{"formula": "CoPt3Al4", "sg": "Im-3m", "xc": "PET-OMat-S (machine-learned potential)", "transverse speed of sound in a polycrystal [km/s]": 2.030, "elastic Debye temperature [K]": 282.4}
{"formula": "TaNb3As2P2", "sg": "Cm", "xc": "PET-MAD-S 1.6 (machine-learned potential)", "transverse speed of sound in a polycrystal [km/s]": 3.404, "elastic Debye temperature [K]": 440.3}
{"formula": "CsRb3Cd2Sn2Te8", "sg": "P222", "xc": "PET-MAD-S 1.6+D3(BJ) (machine-learned potential)", "transverse speed of sound in a polycrystal [km/s]": 1.521, "elastic Debye temperature [K]": 151.3}
{"formula": "Nb3Ag", "sg": "Fm-3m", "xc": "LDA", "transverse speed of sound in a polycrystal [km/s]": 2.047, "elastic Debye temperature [K]": 268.0}
{"formula": "Nb2Rh2AsP", "sg": "P21/m, monoclinic", "xc": "PET-MAD-S 1.6 (machine-learned potential)", "transverse speed of sound in a polycrystal [km/s]": 2.690, "elastic Debye temperature [K]": 366.5}
{"formula": "Zn5CdS5Se", "sg": "P2", "xc": "PET-OMAD-S (machine-learned potential)", "transverse speed of sound in a polycrystal [km/s]": 2.537, "elastic Debye temperature [K]": 308.6}
{"formula": "IrNi3Pd2", "sg": "Amm2, orthorhombic", "xc": "PET-OMat-S (machine-learned potential)", "transverse speed of sound in a polycrystal [km/s]": 2.225, "elastic Debye temperature [K]": 316.0}
{"formula": "CsRbHg3Sn2S8", "sg": "P1, triclinic", "xc": "PBEsol", "transverse speed of sound in a polycrystal [km/s]": 1.211, "elastic Debye temperature [K]": 131.9}